Computed values

cubic MgAl$_{2}$O$_{4}$ (111)/orthorhombic AlGaN$_{2}$ (100) [wurtzite (11-20)] interface by r2SCAN+rVV10 with HSE06 band edges => valence offset (film less substrate) -0.982 eV, conduction offset (film less substrate) 1.90 eV
orthorhombic AlGaN$_{2}$ (010) [wurtzite (10-10)]/orthorhombic Al$_{4}$CO$_{4}$ (110) interface by r2SCAN+rVV10 with HSE06 band edges => valence offset (film less substrate) -0.356 eV, conduction offset (film less substrate) -1.18 eV
P63mc BeO(0001)A on R-3c LaAlO3(10-11), fit 2 by r2SCAN+rVV10 with HSE06 band edges => valence offset (film less substrate) -3.88 eV, conduction offset (film less substrate) 0.472 eV
Fm-3m LiF(100) on Fd-3m CoAl2O4(110), fit 2 by r2SCAN+rVV10 with HSE06 band edges => valence offset (film less substrate) -4.31 eV, conduction offset (film less substrate) 2.45 eV
trigonal SnS$_{2}$ (0001)/rhombohedral Sb$_{2}$Te$_{2}$Se (0001) interface by r2SCAN+rVV10 with HSE06 band edges => valence offset (film less substrate) -2.16 eV, conduction offset (film less substrate) -0.0836 eV
Fm-3m RbF(100) on Immm CsO(011) by r2SCAN+rVV10 with HSE06 band edges => valence offset (film less substrate) -4.62 eV, conduction offset (film less substrate) -0.110 eV
rock-salt CdO (100)/tetragonal SnO$_{2}$ (110) interface by r2SCAN+rVV10 with HSE06 band edges => valence offset (film less substrate) 0.258 eV, conduction offset (film less substrate) -1.72 eV
P42/nmc ZrO2(100) on I23 Bi12SiO20(110) by r2SCAN+rVV10 with HSE06 band edges => valence offset (film less substrate) -0.824 eV, conduction offset (film less substrate) 1.50 eV